Compound; Space group; Case; Theory; Remark; Result
NASICON-type BaTi4(PO4)6; -; electrons in the conduction band; HSE06+SOC; The electrons are so heavy that they may hop rather than move in bands, which the calculation assumes; "peak relaxation-time-normalized power factor at room temperature 2.8 ×10¹⁰ W/(m K² s); peak relaxation-time-normalized power factor at 600 K 3.4 ×10¹⁰ W/(m K² s); peak relaxation-time-normalized power factor at 900 K 3.5 ×10¹⁰ W/(m K² s)"
ErS2; P4/nmm; electrons in the conduction band; r2SCAN+SOC; The undoped crystal's own electrons and holes change the coefficient by 10 μV/K or more up to 10²¹ per cm³ at 300 K, up to 10²¹ at 600 K and up to 10²¹ at 900 K, and the second set's often at heavier doping and lower temperature too. Those values, of which some even have their sign reversed, hang on the overlap, and on giving electrons and holes the same relaxation time. r2SCAN can close a real gap; peak relaxation-time-normalized power factor at room temperature 7.6e-05 ×10¹⁰ W/(m K² s)
chalcopyrite In0.5Al0.5As; -; valence-band holes; HSE06+SOC; -; "peak relaxation-time-normalized power factor at room temperature 8.7 ×10¹⁰ W/(m K² s); peak relaxation-time-normalized power factor at 600 K 32 ×10¹⁰ W/(m K² s); peak relaxation-time-normalized power factor at 900 K 62 ×10¹⁰ W/(m K² s)"
C5H12CuIN2S; P-1; holes; HSE06+SOC; -; "peak relaxation-time-normalized power factor at room temperature 8.1 ×10¹⁰ W/(m K² s); peak relaxation-time-normalized power factor at 600 K 16 ×10¹⁰ W/(m K² s); peak relaxation-time-normalized power factor at 900 K 18 ×10¹⁰ W/(m K² s)"
BaC2S2O6F6; C2/c; electrons; r2SCAN+SOC; -; "peak relaxation-time-normalized power factor at room temperature 10 ×10¹⁰ W/(m K² s); peak relaxation-time-normalized power factor at 600 K 17 ×10¹⁰ W/(m K² s); peak relaxation-time-normalized power factor at 900 K 21 ×10¹⁰ W/(m K² s)"
Sr2H3I; P-3m1; valence-band holes; r2SCAN+SOC; -; "peak relaxation-time-normalized power factor at room temperature 6.2 ×10¹⁰ W/(m K² s); peak relaxation-time-normalized power factor at 600 K 14 ×10¹⁰ W/(m K² s); peak relaxation-time-normalized power factor at 900 K 20 ×10¹⁰ W/(m K² s)"
monoclinic wolframite ScNbO4; -; electrons in the conduction band; HSE06+SOC; -; "peak relaxation-time-normalized power factor at room temperature 20 ×10¹⁰ W/(m K² s); peak relaxation-time-normalized power factor at 600 K 38 ×10¹⁰ W/(m K² s); peak relaxation-time-normalized power factor at 900 K 42 ×10¹⁰ W/(m K² s)"
SrMgSn; Pnma; electrons in the conduction band; r2SCAN+SOC; The undoped crystal's own electrons and holes change the coefficient by 10 μV/K or more up to 10²⁰ per cm³ at 300 K, up to 10²⁰ at 600 K and up to 10²⁰ at 900 K, and the second set's often at heavier doping and lower temperature too. Those values hang on the overlap, and on giving electrons and holes the same relaxation time. r2SCAN can close a real gap. HSE06 gives these bands no gap; "peak relaxation-time-normalized power factor at room temperature 13 ×10¹⁰ W/(m K² s); peak relaxation-time-normalized power factor at 600 K 35 ×10¹⁰ W/(m K² s); peak relaxation-time-normalized power factor at 900 K 58 ×10¹⁰ W/(m K² s)"
Au3GeP7; P21/m; electrons; r2SCAN+SOC; The undoped crystal's own electrons and holes change the coefficient by 10 μV/K or more up to 10²⁰ per cm³ at 300 K, up to 10²⁰ at 600 K and up to 10²¹ at 900 K, and the second set's often at heavier doping and lower temperature too. Those values, of which some even have their sign reversed, hang on the overlap, and on giving electrons and holes the same relaxation time. r2SCAN can close a real gap. HSE06 gives these bands no gap; "peak relaxation-time-normalized power factor at room temperature 2.8 ×10¹⁰ W/(m K² s); peak relaxation-time-normalized power factor at 600 K 7.8 ×10¹⁰ W/(m K² s); peak relaxation-time-normalized power factor at 900 K 13 ×10¹⁰ W/(m K² s)"
Sc2Se3; R-3; electrons; HSE06+SOC; -; "peak relaxation-time-normalized power factor at room temperature 26 ×10¹⁰ W/(m K² s); peak relaxation-time-normalized power factor at 600 K 37 ×10¹⁰ W/(m K² s); peak relaxation-time-normalized power factor at 900 K 42 ×10¹⁰ W/(m K² s)"
ordered Ba0.2Sr0.8S; Immm; valence-band holes; HSE06+SOC; -; "peak relaxation-time-normalized power factor at room temperature 18 ×10¹⁰ W/(m K² s); peak relaxation-time-normalized power factor at 600 K 42 ×10¹⁰ W/(m K² s); peak relaxation-time-normalized power factor at 900 K 60 ×10¹⁰ W/(m K² s)"
CuGaTe2; R3m; electrons in the conduction band; r2SCAN+SOC; The undoped crystal's own electrons and holes change the coefficient by 10 μV/K or more up to 10²⁰ per cm³ at 300 K, up to 10²⁰ at 600 K and up to 10²¹ at 900 K, and the second set's often at heavier doping and lower temperature too. Those values hang on the overlap, and on giving electrons and holes the same relaxation time. r2SCAN can close a real gap. HSE06 gives these bands no gap; "peak relaxation-time-normalized power factor at room temperature 10 ×10¹⁰ W/(m K² s); peak relaxation-time-normalized power factor at 600 K 29 ×10¹⁰ W/(m K² s); peak relaxation-time-normalized power factor at 900 K 48 ×10¹⁰ W/(m K² s)"
BaSmCuS3; Cmcm; electrons; r2SCAN+SOC; -; "peak relaxation-time-normalized power factor at room temperature 3.8 ×10¹⁰ W/(m K² s); peak relaxation-time-normalized power factor at 600 K 11 ×10¹⁰ W/(m K² s); peak relaxation-time-normalized power factor at 900 K 19 ×10¹⁰ W/(m K² s)"
Ag5BiSe4; Immm; electrons in the conduction band; HSE06+SOC; -; "maximum power factor per unit relaxation time (PF/τ) for Seebeck magnitudes ≥ 100 μV/K at room temperature 8.4 ×10¹⁰ W/(m K² s); maximum power factor per unit relaxation time (PF/τ) for Seebeck magnitudes ≥ 100 μV/K at 600 K 22 ×10¹⁰ W/(m K² s)"
ordered CuGaTe0.5Se1.5; C2; valence-band holes; r2SCAN+SOC; The undoped crystal's own electrons and holes change the coefficient by 10 μV/K or more up to 10¹⁸ per cm³ at 600 K and up to 10¹⁹ at 900 K, and the second set's often at heavier doping and lower temperature too. Those values, of which some even have their sign reversed, hang on the gap, and on giving electrons and holes the same relaxation time. r2SCAN usually makes a gap too narrow. HSE06 gives these bands a gap of 1.22 eV; maximum power factor per unit relaxation time (PF/τ) for Seebeck magnitudes ≥ 100 μV/K at room temperature 7.4 ×10¹⁰ W/(m K² s)
BaB2S4; Cc; electrons; HSE06+SOC; -; "peak relaxation-time-normalized power factor at room temperature 7.7 ×10¹⁰ W/(m K² s); peak relaxation-time-normalized power factor at 600 K 15 ×10¹⁰ W/(m K² s); peak relaxation-time-normalized power factor at 900 K 20 ×10¹⁰ W/(m K² s)"
AgBiS2; R-3m; electrons in the conduction band; r2SCAN+SOC; The undoped crystal's own electrons and holes change the coefficient by 10 μV/K or more up to 10¹⁹ per cm³ at 600 K and up to 10²⁰ at 900 K, and the second set's often at heavier doping and lower temperature too. Those values, of which some even have their sign reversed, hang on the gap, and on giving electrons and holes the same relaxation time. r2SCAN usually makes a gap too narrow. HSE06 gives these bands a gap of 0.67 eV; "peak relaxation-time-normalized power factor at room temperature 6.4 ×10¹⁰ W/(m K² s); peak relaxation-time-normalized power factor at 600 K 13 ×10¹⁰ W/(m K² s); peak relaxation-time-normalized power factor at 900 K 29 ×10¹⁰ W/(m K² s)"
2H-AgCoO2; P63/mmc; valence-band holes; r2SCAN+U+SOC; -; "peak relaxation-time-normalized power factor at room temperature 43 ×10¹⁰ W/(m K² s); peak relaxation-time-normalized power factor at 600 K 68 ×10¹⁰ W/(m K² s); peak relaxation-time-normalized power factor at 900 K 82 ×10¹⁰ W/(m K² s)"
Na5MoO4N; Cmcm; electrons in the conduction band; r2SCAN+SOC; -; "peak relaxation-time-normalized power factor at room temperature 7.2 ×10¹⁰ W/(m K² s); peak relaxation-time-normalized power factor at 600 K 8.6 ×10¹⁰ W/(m K² s); peak relaxation-time-normalized power factor at 900 K 7.4 ×10¹⁰ W/(m K² s)"
BiIn2Te4; P4/nnc; valence-band holes; HSE06+SOC; -; "peak relaxation-time-normalized power factor at room temperature 6.8 ×10¹⁰ W/(m K² s); peak relaxation-time-normalized power factor at 600 K 13 ×10¹⁰ W/(m K² s); peak relaxation-time-normalized power factor at 900 K 17 ×10¹⁰ W/(m K² s)"
chalcopyrite ZnGeAs2; -; valence-band holes; r2SCAN+SOC; The undoped crystal's own electrons and holes change the coefficient by 10 μV/K or more up to 10¹⁹ per cm³ at 900 K, and the second set's often at heavier doping and lower temperature too. Those values hang on the gap, and on giving electrons and holes the same relaxation time. r2SCAN usually makes a gap too narrow. HSE06 gives these bands a gap of 0.96 eV; "maximum power factor per unit relaxation time (PF/τ) for Seebeck magnitudes ≥ 100 μV/K at room temperature 6.3 ×10¹⁰ W/(m K² s); maximum power factor per unit relaxation time (PF/τ) for Seebeck magnitudes ≥ 100 μV/K at 600 K 29 ×10¹⁰ W/(m K² s)"
K2Sn2S5; C2/c; electrons in the conduction band; r2SCAN+SOC; -; "peak relaxation-time-normalized power factor at room temperature 9.6 ×10¹⁰ W/(m K² s); peak relaxation-time-normalized power factor at 600 K 26 ×10¹⁰ W/(m K² s); peak relaxation-time-normalized power factor at 900 K 39 ×10¹⁰ W/(m K² s)"
Sr2Bi2O2Se3; C2/m; valence-band holes; r2SCAN+SOC; The undoped crystal's own electrons and holes change the coefficient by 10 μV/K or more up to 10¹⁸ per cm³ at 900 K, and the second set's often at heavier doping and lower temperature too. Those values hang on the gap, and on giving electrons and holes the same relaxation time. r2SCAN usually makes a gap too narrow. HSE06 gives these bands a gap of 1.25 eV; maximum power factor per unit relaxation time (PF/τ) for Seebeck magnitudes ≥ 100 μV/K at room temperature 8.1 ×10¹⁰ W/(m K² s)
TiGeO3; I4/m; holes; HSE06+SOC; -; "peak relaxation-time-normalized power factor at room temperature 6.6 ×10¹⁰ W/(m K² s); peak relaxation-time-normalized power factor at 600 K 19 ×10¹⁰ W/(m K² s); peak relaxation-time-normalized power factor at 900 K 28 ×10¹⁰ W/(m K² s)"